First-principles data

At the B3LYP-D4/C-PCM with no outer waters level, [Cr(C2H3O2)2(H2O)4]⁺(aq) (octahedral, quartet, ligand bound by 2 carboxyl O; ligand, in any protonation state: acetate) shows a bond length from Cr to the ligand's carboxyl O of 1.952 Å, a shortest bond length from Cr to water of 1.995 Å and a longest bond length from Cr to water of 2.041 Å.